Simulation summary

With r2SCAN, we obtain for MgB4 (Pnma) a wavenumber of the most intense infrared band of 137 cm⁻¹, an IR intensity of the most intense mode of 401 km/mol, an infrared intensity sum of 1466 km/mol and a highest LO frequency of the IR-active modes of 1135 cm⁻¹.
Calculations on tetragonal BiYOS₂ (P4/nmm) with r²SCAN+rVV10 (remark: without LO-TO splitting) yield a highest-frequency Γ mode without LO–TO splitting of 530 cm⁻¹.
Calculations on free carriers (electrons) in cubic AuSrBaSb (F-43m) with HSE06+SOC yield a Seebeck coefficient S at T = 300 K and doping concentration 1e+18 cm⁻³ of -490 μV K⁻¹, a Seebeck coefficient S at T = 300 K and doping concentration 1e+19 cm⁻³ of -294 μV K⁻¹, a Seebeck coefficient S at T = 300 K and doping concentration 1e+20 cm⁻³ of -122 μV K⁻¹ and a Seebeck coefficient S at T = 300 K and doping concentration 1e+21 cm⁻³ of -47 μV K⁻¹.
Calculations on α-Zn₃BO₇P with r2SCAN yield an α_a (300 K) of 5.0 10⁻⁶/K, an α_b (300 K) of 10.2 10⁻⁶/K and an α_c(300 K) of 5.7 10⁻⁶/K.
Calculations on orthorhombic BaGeSe₂ (Pmc2₁) with r2SCAN (remark: signs depend on the cell's orientation) yield a nonlinear optical coefficient d31 of -46.0 pm/V, a nonlinear optical coefficient d32 of -5.16 pm/V and a nonlinear optical coefficient d33 of 1.61 pm/V.
Calculations on Nd2SnS5 (Pbam) (at 600 K) with r2SCAN yield a 50% thermal conductivity accumulation frequency at 100 nm grain size of 70 cm⁻¹ and a 90% thermal conductivity accumulation frequency at 100 nm grain size of 149 cm⁻¹.
With r2SCAN, we obtain for monoclinic MoYN₃ (P2₁/m) a highest lattice vibrational frequency of 1000 cm⁻¹, a highest zone-center longitudinal optical phonon frequency of 998 cm⁻¹, a centroid of the phonon DOS of 394 cm⁻¹, a Debye temperature from the mean phonon frequency of 756 K, a largest phonon DOS gap of 22 cm⁻¹ and a ZPE of 73.3 meV per atom.
With r²SCAN and r²SCAN+rVV10, we obtain for InI2 (Pnna) a static dielectric constant κ of 14.2.
With r2SCAN, we obtain for Mg6ZrO8 (Fm-3m) a one-dimensional rms displacement of Mg atoms at 0 K of 0.051 angstrom, a one-dimensional rms displacement of Zr atoms at 0 K of 0.032 angstrom and a one-dimensional rms displacement of O atoms at 0 K of 0.053 angstrom.
Calculations on hexagonal BaCuCO₃F₂ (P6₃/m) with r2SCAN yield a specific heat c_v at 298 K of 0.489 J/g·K.
Calculations on monoclinic MoEuO₄F (P2₁/c) with r2SCAN yield an average on-site force constant of Eu of 203 N/m, an average on-site force constant of Mo of 926 N/m, an average on-site force constant of O of 251 N/m and an average on-site force constant of F of 92 N/m.
With r²SCAN+U, we obtain for tetragonal WTaMnO₆ (P4₂nm) (300 K) a 50% thermal conductivity accumulation frequency at 100 nm grain size of 86 cm⁻¹ and a 90% thermal conductivity accumulation frequency at 100 nm grain size of 257 cm⁻¹.
Calculations on monoclinic Pb₂O₃ (P2₁/c) (600 K) with r2SCAN yield a frequency at 50% cumulative lattice thermal conductivity of 35 cm⁻¹ and a frequency at 90% cumulative lattice thermal conductivity of 282 cm⁻¹.
Calculations on cubic MnZn₃Se₄ (P-43m) with r2SCAN yield a specific heat c_v at 298 K of 0.335 J/g·K.
Calculations on orthorhombic Sc₅As₄Te (Immm) with r2SCAN yield a dν/dP of the highest-wavenumber mode of 6.5 cm-1/GPa, a mode gamma of the highest-energy phonon of 1.97, a minimum Grüneisen coefficient of vibrational modes with wavenumbers of at least 50 cm-1 of 0.0 and an elastic bulk modulus of 86 GPa.
With r²SCAN+rVV10, we obtain for orthorhombic AlLaBa₂Te₅ (Cmc2₁) (300 K) a median heat-carrier MFP of 20 nm, a median phonon group velocity (heat-carrying modes) of 1.4 km/s and a median τ of heat-carrying phonons of 12 ps.